Crystal & Space group & Method & Result \\
\hline
K₂ScCrS₄ & P2/m, No. 10 & r2SCAN shifted to the HSE06 gap & RI (λ = 589 nm, ⊥ ab plane) 2.38; refractive index for 589 nm light polarised parallel to the a-axis 2.67; refractive index n_b at 589 nm 2.69 \\
MnNi2Pt6 & C2/m & DFT (r2SCAN) & volume per atom 14.3 Å³/atom \\
Cs₂PbZnBr₆ & Fm3̄m, No. 225 & hybrid DFT (HSE06) & theoretical energy gap 2.59 eV \\
Gd2YTaO7 & Cmcm & hybrid DFT (HSE06) & theoretical direct band gap 5.21 eV; theoretical E_g (with SOC) 4.93 eV \\
Cs2Gd2Bi2S & I4/mmm & r2SCAN+rVV10 & normalized first moment of the occupied Bi 6s projected density of states about E_F -10.04 eV; number of electrons in occupied 6p states per Bi atom 4.1; normalized first moment of the occupied Bi 6p projected density of states about E_F -1.42 eV; number of electrons in occupied 3p states per S atom 4.6; normalized first moment of the occupied S 3p projected density of states about E_F -4.30 eV \\
Ga27As26N & F-43m & DFT (r2SCAN) & electron effective mass for density of states calculations 0.048 m₀; effective DOS N_c (T = 300 K) 2.6e+17 cm⁻³; energy separation between the two lowest conduction bands 1.17 eV; hole eff. mass 0.38 m₀; hole DOS effective mass 1.3 m₀; effective density of states for holes at T = 300 K 3.6e+19 cm⁻³ \\
Ag₂MnTi₂S₆ & P3̄1m, No. 162 & DFT (r2SCAN) & elastic shear modulus 18.1 GPa; E-modulus 49.6 GPa; Poisson's ratio (μ) 0.37; density ρ 4.41 g/cm^3; modulus of hydrostatic compression 60.9 GPa; universal anisotropy factor A_U 3.7 \\
Ca2GaGe & Amm2 & DFT (r2SCAN) & formation energy from the elements -0.70 eV atom⁻¹ \\
CoNi₂AuN & P4/mmm, No. 123 & DFT (r2SCAN) & Co-projected spin moment magnitude from a calculation with spin-orbit coupling 1.76 μB; Ni-projected spin moment magnitude from a calculation with spin-orbit coupling 0.23 μB; net spin magnetisation including spin-orbit coupling 2.41 μB per formula unit \\
Y₃Ag₃Ge₂Si & P6̄2m, No. 189 & DFT (r2SCAN) & worst-axis ρ_0λ 246 ×10⁻¹⁶ Ω m² \\
Rh₂NiSi & Fm3̄m, No. 225 & DFT (r2SCAN) & unscreened plasma frequency 1.90 eV; rms Fermi velocity ⟨v_F²⟩^(1/2) 1.77 ×10⁵ m/s; resistivity–mean free path product (ρλ) 27.9 ×10⁻¹⁶ Ω m² \\
Zr₈Co₂Ru & C2/m, No. 12 & DFT (r2SCAN) & free-carrier plasma energy without interband screening 2.37 eV; minimum unscreened ħω_p over polarizations 1.96 eV; lowest plasmon energy ħω_pl 16.32 eV; solar absorptivity of the opaque material 41 %; fraction of daylight transmitted by a 10-nm-thick film 17 %; spectral extent of optical hyperbolicity 0.00 eV \\